DFT results

Q: What does r2SCAN+rVV10 give for an Al atom (in C3H7AlO; bonded to O, and to 3 O of the surface) of the adsorbed product of the step O-H* + O-AlMe(OiPr)* → (O)2Al(OiPr)* + CH4 (earlier: AlMe2(OiPr) monomer binds at O-H and loses Me as CH4) on amorphous Ta₂O₅ bearing 4.7 OH groups per square nanometer (adsorbate coverage of 0.79 per nm²) (remark: one small patch, and a learned potential made the glass; the surface is metastable, as it has a lower form; the product may have lower forms)?
A: The d(Al–O) is 1.68 angstrom, the closest Al–O contact distance to the surface is 1.77 angstrom, the largest Al(adsorbate)–O(surface) bond distance is 1.80 angstrom and the vertical offset Δz from the highest non-H atom of the pre-adsorption surface is -0.4 angstrom.

Q: What does r2SCAN+rVV10 give for an Al atom (bonded to O and 2 C, and to O of the surface) of intact adsorbed AlMe2(OiPr) on OH- and NH-covered beta-phase Si₃N₄(0001) (6.0 and 6.0 per nm², respectively) (adsorbate coverage of 0.67 per nm²) (remark: the surface is metastable, as it has a lower form)?
A: The d(Al–O) is 1.82 angstrom, the d(Al–C) is 1.96 angstrom, the Al(adsorbate)-O(surface) bond distance is 1.91 angstrom and the vertical offset Δz from the highest non-H atom of the pre-adsorption surface is 1.7 angstrom.

Q: What does HSE06 hybrid DFT give for the Al–O complex (Al_{Ge}–Oᵢ) in diamond-cubic germanium (expt. lattice, q = -1, sym. Cs)?
A: The Al-O bond distance at the defect in the 64-site cell with one k-point is 1.693 angstrom.